formula; space group; system; functional; work function [eV]
Ba2Pt(11-20) surface; R-3m; 13.5 Å film; DFT (LDA); 2.56
Hf2CoAu; P21/m; (010) surface, 6.2 Å film; DFT-r2SCAN; 3.99
Hf3ZrS4Te4; Pm; freestanding sheet, 1 layer; r²SCAN+D3(BJ); 5.00
HfTiGe4; Amm2; (010) surface, 7.4 Å film; DFT-r2SCAN; 4.61